DFT results

DFT-PBEsol gives CuO2 (space group Fd-3m) (+1% biaxial strain in the (001) plane) a density of states within about 0.4 eV of the Fermi energy of 1.108 states/eV per atom and a largest local magnetic moment (spin contribution) of 0.000 μB.